Computed values

AlB2-type TiB2 (space group P6/mmm) was studied in optB86b-vdW (remark: without LO-TO splitting), where its highest phonon wavenumber at q = 0 (without LO–TO splitting) equals 883 1/cm.

monoclinic H2 I1 Na1 (space group P2_1/m) was studied in SCAN+rVV10, where its conduction-band effective mass equals 0.53 m_0.

hexagonal Na1 P1 Rb2 (space group P6_3/mmc) (+0.75% isotropic strain within the (0001) plane) was studied in DFT-r2SCAN (remark: without LO-TO splitting), where its highest phonon wavenumber at q = 0 (without LO–TO splitting) equals 178 1/cm.

orthorhombic Al1 Co3 Ti2 (space group Cmmm) was studied in rVV10, where its net magnetization equals 0.33 Bohr magnetons per atom.

In3GaAl2N6 (space group P3m1) was studied in DFT-PBEsol, where its conduction-band effective mass equals 0.10 m_0.

Within DFT-r2SCAN, V3HfCN3 (space group I4mm) is found to have a formation energy per atom of -1.13 eV/atom.

Within PET-MAD-S 1.6 (machine-learned potential), cubic Al8 Au3 Pt1 (space group Pm-3m) is found to have an atomic volume of 18.0 Å3/atom.

A15 Nb3Pt (space group Pm-3n) was studied in r²SCAN+rVV10, where its DOS within ~0.2 eV of EF equals 1.275 states/eV per atom.

Within DFT-r2SCAN, tetragonal Cu5 Se1 Zn1 (space group P4/mmm) is found to have an atomic volume of 13.6 Å3/atom.

tetragonal Pt1 Se1 Sr2 (space group P4/mmm) was studied in TASK, where its calculated energy band gap equals 2.20 eV.

orthorhombic Ag2 Bi1 Cs1 (space group Pmmn) was studied in DFT (LDA), where its DOS within ~0.4 eV of EF equals 0.175 states/eV per atom.

tetragonal Ca1 Co2 Sb1 Si1 (space group I4mm) (under biaxial strain of +2.4% in the (001) plane, other dimensions fixed) was studied in rMS-RPBEl, where its calculated energy band gap equals 0.00 eV.